formula	case	theory	remark	Zr 3d5/2 binding energy (referenced to the vacuum level of the adsorbate-free surface, calibrated to one measured line) [eV]
monoclinic ZrO₂(-111) hydroxylated to 4.5 bridged OH groups/nm²	surface Zr atom (bonded to 6 O, and to C of the adsorbate; 1.6 Å below the adsorbate-free surface's top heavy atom) beside intact adsorbed Ru(EtCp)2, coverage 0.75 per nm²	r2SCAN ΔSCF on r2SCAN+rVV10 geometries	its lab check passed, but had no case like this; its calibration, in a metal, may not carry over; less sure for a transition metal in a compound	185.86